{"compound": "NiCuTe", "space_group": "#216", "method": "DFT-PBEsol", "lowest optical phonon at the zone centre (negative if imaginary) [cm⁻¹]": 126.5}
{"compound": "CsSrH2F", "space_group": "#123", "system": "1.5 GPa", "method": "DFT-HSE06", "lowest optical phonon at the zone centre (negative if imaginary) [cm⁻¹]": 51.19}
{"compound": "KFe2IO6", "space_group": "R3", "method": "SevenNet-0 (machine-learned potential)", "lowest optical phonon at the zone centre (negative if imaginary) [cm⁻¹]": 101.3}
{"compound": "ordered Mg0.25Cd0.75S0.75Te0.25", "space_group": "#31", "system": "lattice fixed to that of MgHg3S3Te", "method": "DFT-r2SCAN", "lowest optical phonon at the zone centre (negative if imaginary) [cm⁻¹]": 37.15}
{"compound": "In2Al2NAs3", "space_group": "#38", "method": "DFT-PBEsol", "lowest optical phonon at the zone centre (negative if imaginary) [cm⁻¹]": 32.67}
{"compound": "Zn2ZrTiO6", "space_group": "R3", "method": "PBE0+SOC", "lowest optical phonon at the zone centre (negative if imaginary) [cm⁻¹]": 104.5}
{"compound": "Li2GeMoN4", "space_group": "I-4", "system": "-1% biaxial strain in the (001) plane", "method": "PET-OMAD-S (machine-learned potential)", "lowest optical phonon at the zone centre (negative if imaginary) [cm⁻¹]": 238.5}
{"compound": "ordered Ta1.5Nb0.5W3Ni", "space_group": "#71", "method": "DFT-PBEsol", "lowest optical phonon at the zone centre (negative if imaginary) [cm⁻¹]": 108.4}
{"compound": "ordered Zr0.5Ti0.5Ni3", "space_group": "#65", "method": "DFT-HSE06", "lowest optical phonon at the zone centre (negative if imaginary) [cm⁻¹]": 118.2}
{"compound": "Ga2AlNP2", "space_group": "#44", "method": "N12", "lowest optical phonon at the zone centre (negative if imaginary) [cm⁻¹]": 113.5}
{"compound": "NiPtAg2O4", "space_group": "#10", "system": "uniaxial [010] strain of -1.5%", "method": "DFT-PBEsol", "lowest optical phonon at the zone centre (negative if imaginary) [cm⁻¹]": 11.96}
{"compound": "Si3C2", "space_group": "Cm", "system": "+1.6% biaxial strain in the (001) plane", "method": "DFT-PBEsol", "lowest optical phonon at the zone centre (negative if imaginary) [cm⁻¹]": 154.6}
{"compound": "NbNiCuAl", "space_group": "#216", "method": "DFT-HSE06", "lowest optical phonon at the zone centre (negative if imaginary) [cm⁻¹]": 139.9}
{"compound": "ordered Ga0.25Al0.75P0.75Sb0.25", "space_group": "#8", "system": "1 GPa", "method": "DFT-r2SCAN", "lowest optical phonon at the zone centre (negative if imaginary) [cm⁻¹]": 65.12}
{"compound": "TiNiGa", "space_group": "#189", "system": "-1% biaxial strain parallel to (10-10)", "method": "DFT-PBEsol", "lowest optical phonon at the zone centre (negative if imaginary) [cm⁻¹]": 130.1}
{"compound": "4H-GaSe", "system": "+2% [11-20] uniaxial strain, lateral dimensions fixed", "method": "r2SCAN+D3(BJ)", "lowest optical phonon at the zone centre (negative if imaginary) [cm⁻¹]": 11.64}
{"compound": "Rb2AgRhH6", "space_group": "P-3m1", "system": "-3% biaxial strain in the (0001) plane", "method": "DFT-r2SCAN", "lowest optical phonon at the zone centre (negative if imaginary) [cm⁻¹]": 27.81, "mean electronic relative permittivity": 3.532, "long-wavelength refractive index (mean over directions)": 1.879, "birefringence (extraordinary less ordinary index)": 0.393}
{"compound": "RhPt5", "space_group": "#65", "method": "DFT-r2SCAN", "lowest optical phonon at the zone centre (negative if imaginary) [cm⁻¹]": 101.7}
{"compound": "In3BP4", "space_group": "#115", "method": "GFN1-xTB (tight binding)", "lowest optical phonon at the zone centre (negative if imaginary) [cm⁻¹]": 35.92}
{"compound": "CaLaLuZn", "space_group": "#139", "method": "PET-OMat-S (machine-learned potential)", "lowest optical phonon at the zone centre (negative if imaginary) [cm⁻¹]": 54.25}
{"compound": "AgZn2", "space_group": "#164", "system": "lattice fixed to that of PtZn2", "method": "PET-OMat-S (machine-learned potential)", "lowest optical phonon at the zone centre (negative if imaginary) [cm⁻¹]": 78.46}
{"compound": "NbRuSi2", "space_group": "P4/nmm", "method": "HSE12s", "lowest optical phonon at the zone centre (negative if imaginary) [cm⁻¹]": 123.3}
{"compound": "InBiOTe", "space_group": "Cmme", "system": "at 1.5 GPa", "method": "DFT-HSE06", "lowest optical phonon at the zone centre (negative if imaginary) [cm⁻¹]": -85.02}
{"compound": "Cu2CdGeTe4", "space_group": "I-42m", "system": "at 1.5 GPa", "method": "DFT-r2SCAN", "lowest optical phonon at the zone centre (negative if imaginary) [cm⁻¹]": 41.14}